Q: What does strained cells' levels (r²SCAN, without spin-orbit coupling) give for SrPt2As2 in Pbcn, no. 60 (temperature: 600, bands: hse06, carriers: electrons, doping: 19)?
A: The conduction-band deformation potential is 1.5 eV.

Task: estimate the strained cells' levels (r²SCAN, without spin-orbit coupling) result for MgSb in Pbca (temperature: 300, bands: hse06, carriers: electrons, doping: 19).
Answer: conduction-band deformation potential 0.9 eV

Q: What does strained cells' levels (r²SCAN, without spin-orbit coupling) give for zinc-blende GaSb (temperature: 600, bands: hse06, carriers: electrons, doping: 19)?
A: The conduction-band deformation potential is 8.8 eV.

Q: What does strained cells' levels (r²SCAN, without spin-orbit coupling) give for orthorhombic Bi2MoO6 (temperature: 900, bands: hse06, carriers: electrons, doping: 19)?
A: The conduction-band deformation potential is 2.3 eV.

Task: estimate the strained cells' levels (r²SCAN, without spin-orbit coupling) result for Tl2CdSiTe4 in I-42m, no. 121 (temperature: 600, bands: hse06, carriers: electrons, doping: 19).
Answer: conduction-band deformation potential 3.0 eV

Q: What does strained cells' levels (r²SCAN, without spin-orbit coupling) give for BiSbSe4 in Cm, no. 8 (temperature: 600, bands: hse06, carriers: electrons, doping: 19)?
A: The conduction-band deformation potential is 2.2 eV.

Q: What does strained cells' levels (r²SCAN, without spin-orbit coupling) give for SrPt4As6 in C2/c, no. 15?
A: The conduction-band deformation potential is 1.9 eV.

Q: What does strained cells' levels (r²SCAN, without spin-orbit coupling) give for Ag2InAlO4 in P-3m1, no. 164?
A: The conduction-band deformation potential is 5.9 eV.